First-principles data

When substitutional W on the Nb site in intermetallic NbMnRh₆ in P4/mmm, #123 (1 in every 4 substituted) is calculated with r2SCAN meta-GGA, the substitution energy is 0.93 eV.
When In substituting for Tl (site 1 of 2) in Tl6SI4 in P4/mnc (1 in 24) is calculated with DFT-LDA (remark: doubtful: it includes the strain energy of another functional's geometry), the substitution energy is 0.23 eV.
We ran r2SCAN meta-GGA on Sn substituting for Sb (site 3 of 3) in In3Ga2Sb5 in F222 (1 in 15) and found that its substitution energy is 0.92 eV.
When Pb substituting for Sn (site 2 of 3) in CaNb6Sn6 in P6/mmm (1 in 18) is calculated with rev-vdW-DF2 (remark: doubtful: it includes the strain energy of another functional's geometry), the substitution energy is 0.60 eV.